Simulation summary

* SiO2 layer on the 4H-SiC(11-20) surface, Si atom (bonded to 3 O at 1.62 to 1.64 Å and 1 Si at 2.52 Å; 1.4 Å from the defect's centre; 3.1 Å into the amorphous SiO2 from the interface) at an O vacancy (charge 0; 2.2 Å into the amorphous SiO2 from the interface) in a stack: HSE06 ΔSCF (remark: atoms' shifts narrowly missed their lab check; one small model of the interface; the frozen core made Si's shifts 12% too large in test molecules) defect-induced shift in the Si 2p binding energy of the same atom -0.62 eV
* SiO2/Si(111) interface, Si atom (bonded to 3 Si at 2.35 to 2.36 Å; 0.0 Å from the defect's centre; 0.7 Å into the Si from the interface) at a Si dangling bond (backed by three Si, a centre of the Pb family) (charge -1; 0.7 Å into the Si from the interface) in a stack: r2SCAN ΔSCF on HSE06 geometries (remark: atoms' shifts narrowly missed their lab check; one small model of the interface; the frozen core made Si's shifts 12% too large in test molecules) defect-induced shift in the Si 2p binding energy of the same atom -1.47 eV
* ZrO2/SiO2 on Si(001), Si atom (bonded to 1 O at 1.68 Å and 3 Si at 2.39 to 2.49 Å; 1.3 Å from the defect's centre; 0.3 Å into the Si from the Si/SiO2 interface at the channel's upper face) at an O vacancy (charge 0; 0.1 Å into the amorphous SiO2 from the Si/SiO2 interface at the channel's upper face) in a stack: HSE06 ΔSCF (remark: atoms' shifts narrowly missed their lab check; one small model of the interface; the frozen core made Si's shifts 12% too large in test molecules) BE(Si 2p) − mean BE(Si 2p inside defect-free Si) 1.37 eV
* SiO2 on the polar faces of GaN, Si atom (bonded to 3 O at 1.58 to 1.60 Å and 1 F at 1.68 Å; bonded to the added F; 2.0 Å into the amorphous SiO2 from the interface at the Ga face (0001) of GaN) at an O vacancy with added F (charge +1; 1.0 Å into the amorphous SiO2 from the interface at the Ga face (0001) of GaN) in a stack: HSE06 ΔSCF (remark: atoms' shifts narrowly missed their lab check; one small model of the interface; the frozen core made Si's shifts 12% too large in test molecules) defect-induced shift in the Si 2p binding energy of the same atom 1.42 eV
* HfO2/SiO2/Si(001) stack (model 2), Si atom (bonded to 1 F at 1.59 Å, 1 O at 1.63 Å and 2 Si at 2.32 to 2.33 Å; bonded to the added F; 0.6 Å into the Si from the Si/SiO2 interface at the channel's lower face) at a Si dangling bond (backed by two Si and one O) with added F (charge 0; at the Si/SiO2 interface at the channel's lower face) in a stack: PBEsol ΔSCF on HSE06 geometries (remark: atoms' shifts narrowly missed their lab check; one small model of the interface; the frozen core made Si's shifts 12% too large in test molecules) defect-induced shift in the Si 2p binding energy of the same atom 0.76 eV, initial-state contribution to the Si 2p core-level shift relative to the same atom without the defect 0.61 eV, final-state relaxation contribution to the Si 2p BE shift vs. the same atom with no defect 0.15 eV
* zinc blende gallium monophosphide, Si on the P site, charge -1, atom: Si with 4 Ga at 2.35 Å, part of the defect: HSE06 ΔSCF on r2SCAN geometries (remark: such values missed their lab check; one k-point can split like atoms by about 0.3 eV; the frozen core may make Si's shifts 10 to 20% too large) ΔE_B(Si 2p) relative to Si_Ga (q = +1) -3.62 eV
* HfSiO4 [I41/amd], Si on Hf's site next to a vacancy of O, charge +2, atom: Si with 6 O at 1.82 to 1.89 Å and 1 Si at 2.66 Å, part of the defect: HSE06 ΔSCF on r2SCAN geometries (remark: such values missed their lab check; the frozen core may make Si's shifts 10 to 20% too large) Si 2p core-level shift relative to the perfect crystal 2.80 eV
* diamond cubic Si [Fd-3m], Au on Si's site next to Te on Si's site, charge -1, atom: Si with 3 Si at 2.32 to 2.33 Å and 1 Au at 2.34 Å, 2.3 Å from the defect: PBEsol ΔSCF on r2SCAN geometries (remark: such values missed their lab check; one k-point can split like atoms by about 0.3 eV; the frozen core may make Si's shifts 10 to 20% too large) Si 2p core-level shift relative to the perfect crystal -0.95 eV
* beta-Si3N4 [P63/m], interstitial Ir, charge +3, atom: Si with 4 N at 1.69 to 1.80 Å, 2.8 Å from the defect: r2SCAN ΔSCF (remark: such values missed their lab check; the frozen core may make Si's shifts 10 to 20% too large) Si 2p core-level shift relative to the perfect crystal 1.80 eV, initial-state contribution to the Si 2p core-level shift relative to the perfect crystal 1.91 eV, final-state contribution to the Si 2p core-level shift relative to the perfect crystal -0.11 eV
* SiO2/Si0.5Ge0.5(001) stack with the Si0.5Ge0.5 coherently strained to silicon, Si atom (bonded to 1 H at 1.67 Å, 1 O at 1.70 Å, 2 Si at 2.31 to 2.32 Å and 1 Ge at 2.36 Å; bonded to the added H; 2.5 Å into the Si0.5Ge0.5 from the interface) at interstitial H (charge -1; 3.3 Å into the Si0.5Ge0.5 from the interface) in a stack: PBEsol ΔSCF on HSE06 geometries (remark: atoms' shifts narrowly missed their lab check; one small model of the interface; the alloy is an ordered stand-in; the frozen core made Si's shifts 12% too large in test molecules) defect-induced shift in the Si 2p binding energy of the same atom -0.88 eV, initial-state contribution to the Si 2p core-level shift relative to the same atom without the defect -0.78 eV, final-state relaxation contribution to the Si 2p BE shift vs. the same atom with no defect -0.10 eV
* Si0.5Ge0.5 biaxially strained to match the underlying Si(001) substrate, Si atom (bonded to 4 Si at 2.34 to 2.36 Å; 3.9 Å from the defect's centre; 3.4 Å into the Si from the interface) at a Si vacancy (charge 0; 3.4 Å into the Si from the interface) in a stack: PBEsol ΔSCF on HSE06 geometries (remark: atoms' shifts narrowly missed their lab check; one small model of the interface; the frozen core made Si's shifts 12% too large in test molecules) defect-induced shift in the Si 2p binding energy of the same atom -0.17 eV, initial-state contribution to the Si 2p core-level shift relative to the same atom without the defect -0.11 eV, final-state relaxation contribution to the Si 2p BE shift vs. the same atom with no defect -0.06 eV
* 4H-carborundum, complex formed by Si on the C site and vanadium on the Si site, 4H polytype, charge +3, on the C site with 4 Si at 1.88 to 1.90 Å, atom: Si with 3 C at 1.83 to 1.94 Å and 1 V at 2.33 Å, 2.0 Å from the defect: PBEsol ΔSCF on r2SCAN geometries (remark: such values missed their lab check; the frozen core may make Si's shifts 10 to 20% too large) silicon 2p core-electron binding energy minus its value at the same site in the defect-free lattice 0.77 eV, Si 2p binding energy minus its site-averaged value in the defect-free lattice 0.74 eV
* Si3N4 on the polar faces of Al0.25Ga0.75N, Si atom (bonded to 4 N at 1.71 to 1.81 Å; 1.8 Å from the defect's centre; 4.3 Å into the amorphous Si3N4 from the interface at the N face (000-1) of Al0.25Ga0.75N) at an N dangling bond (backed by two Si) (charge +1; 3.4 Å into the amorphous Si3N4 from the interface at the N face (000-1) of Al0.25Ga0.75N) in a stack: PBEsol ΔSCF on HSE06 geometries (remark: atoms' shifts narrowly missed their lab check; one small model of the interface; the defect has rebonded away from its first site; the frozen core made Si's shifts 12% too large in test molecules) defect-induced shift in the Si 2p binding energy of the same atom 0.39 eV, initial-state contribution to the Si 2p core-level shift relative to the same atom without the defect 0.49 eV, final-state relaxation contribution to the Si 2p BE shift vs. the same atom with no defect -0.10 eV
* Si4O5N2 on Si(001), Si atom (bonded to 1 N at 1.74 Å and 3 Si at 2.34 to 2.51 Å; bonded to the added N; 1.1 Å into the Si from the interface) at an O vacancy with added NH (charge 0; 0.2 Å into the amorphous Si4O5N2 from the interface) in a stack: PBEsol ΔSCF on HSE06 geometries (remark: atoms' shifts narrowly missed their lab check; one small model of the interface; the frozen core made Si's shifts 12% too large in test molecules) defect-induced shift in the Si 2p binding energy of the same atom -0.39 eV, initial-state contribution to the Si 2p core-level shift relative to the same atom without the defect -0.34 eV, final-state relaxation contribution to the Si 2p BE shift vs. the same atom with no defect -0.05 eV
* β-Ga2O3(-201) capped with amorphous SiO2, Si atom (bonded to 4 O at 1.61 to 1.73 Å; 2.9 Å from the defect's centre; 0.3 Å into the amorphous SiO2 from the interface) at an O vacancy (charge +2; 1.3 Å into the amorphous SiO2 from the interface) in a stack: PBEsol ΔSCF on HSE06 geometries (remark: atoms' shifts narrowly missed their lab check; one small model of the interface; includes a wider rearrangement of the stack; atoms move off their sites; the frozen core made Si's shifts 12% too large in test molecules) Si 2p binding energy shift relative to the average inside the defect-free amorphous SiO2 0.80 eV, ΔE_init(Si 2p) relative to the mean binding energy inside defect-free a-SiO2 1.28 eV, final-state shift ΔE_FS(Si 2p) vs. the mean line inside a-SiO2 without the defect -0.48 eV
* Hf0.5Zr0.5O2/SiO2 bilayer on (001) silicon, Si atom (bonded to 4 O at 1.60 to 1.68 Å; 2.2 Å from the defect's centre; 1.0 Å into the amorphous SiO2 from the SiO2/Hf0.5Zr0.5O2 interface nearest the channel's lower face) at interstitial H (charge +1; 1.0 Å into the amorphous Hf0.5Zr0.5O2 from the SiO2/Hf0.5Zr0.5O2 interface nearest the channel's lower face) in a stack: HSE06 ΔSCF (remark: atoms' shifts narrowly missed their lab check; one small model of the interface; the frozen core made Si's shifts 12% too large in test molecules; includes this model's interface dipole) BE(Si 2p) − mean BE(Si 2p inside defect-free Si) 4.99 eV
* sinoite (disilicon dinitride oxide), complex formed by C on the N site and a missing N atom, charge +2, atom: Si with 1 O at 1.60 Å, 1 N at 1.68 Å and 1 C at 1.70 Å, 1.7 Å from the defect: PBEsol ΔSCF on r2SCAN geometries (remark: such values missed their lab check; the frozen core may make Si's shifts 10 to 20% too large) Si 2p core-level shift relative to the perfect crystal 0.61 eV
* Si0.75Ge0.25 biaxially strained to match the underlying Si(001) substrate, Si atom (bonded to 3 Si at 2.35 Å and 1 Ge at 2.39 Å; 2.4 Å from the defect's centre; 7.6 Å into the Si0.75Ge0.25 from the other interface) at interstitial H (charge -1; 7.8 Å into the Si0.75Ge0.25 from the interface) in a stack: r2SCAN ΔSCF on HSE06 geometries (remark: atoms' shifts narrowly missed their lab check; one small model of the interface; the frozen core made Si's shifts 12% too large in test molecules) Si 2p binding energy minus its average over interior sites of the Si0.75Ge0.25 without the defect -0.32 eV
* HfO2/SiO2 dielectric stack on the (001) surface of Si0.5Ge0.5 constrained in plane to the Si lattice constant, Si atom (bonded to 1 O at 1.70 Å, 1 Si at 2.42 Å and 1 Ge at 2.47 Å; 0.0 Å from the defect's centre; at the Si0.5Ge0.5/SiO2 interface at the channel's lower face) at a Si dangling bond (backed by one Ge, one O and one Si) (charge -1; at the Si0.5Ge0.5/SiO2 interface at the channel's lower face) in a stack: r2SCAN ΔSCF on HSE06 geometries (remark: atoms' shifts narrowly missed their lab check; one small model of the interface; the alloy is an ordered stand-in; the frozen core made Si's shifts 12% too large in test molecules) Si 2p binding energy minus its average over interior sites of the Si0.5Ge0.5 without the defect -0.43 eV
* HfO2/SiO2 dielectric stack on the (001) surface of Si0.75Ge0.25 constrained in plane to the Si lattice constant, Si atom (bonded to 1 Cl at 2.08 Å, 2 Ge at 2.34 Å and 1 Si at 2.46 Å; bonded to the added Cl; 0.8 Å into the Si0.75Ge0.25 from the Si0.75Ge0.25/SiO2 interface at the channel's lower face) at a Si dangling bond (backed by two Ge and one Si) with added Cl (charge 0; 0.1 Å into the Si0.75Ge0.25 from the Si0.75Ge0.25/SiO2 interface at the channel's lower face) in a stack: r2SCAN ΔSCF on HSE06 geometries (remark: atoms' shifts narrowly missed their lab check; one small model of the interface; the alloy is an ordered stand-in; the frozen core made Si's shifts 12% too large in test molecules) Si 2p binding energy minus its average over interior sites of the Si0.75Ge0.25 without the defect 0.76 eV
* SiO2/Si0.75Ge0.25(001) stack with the Si0.75Ge0.25 coherently strained to silicon, Si atom (bonded to 3 Si at 2.32 to 2.37 Å and 1 Ge at 2.41 Å; 3.9 Å from the defect's centre; 6.3 Å into the Si0.75Ge0.25 from the interface) at a Ge vacancy (charge -2; 6.3 Å into the Si0.75Ge0.25 from the interface) in a stack: r2SCAN ΔSCF on HSE06 geometries (remark: atoms' shifts narrowly missed their lab check; one small model of the interface; the alloy is an ordered stand-in; the frozen core made Si's shifts 12% too large in test molecules) Si 2p binding energy minus its average over interior sites of the Si0.75Ge0.25 without the defect -0.83 eV